With DD-PBE0 on HSE06 geometries, we obtain for Ni on Ti's site in anatase TiO2 (space group I41/amd) (charge -2, spin 1, about D2d symmetry, nucleus: Ti with 6 O at 1.86 to 2.03 Å, 2.99 Å from the atom with the most spin, mean of 4 alike) (remark: hardly checked against measurements for such a metal) an isotropic ⁴⁷Ti hyperfine coupling a of 0.35 MHz and an axial ⁴⁷Ti hyperfine coupling b (A∥ = a + 2b) of -0.17 MHz.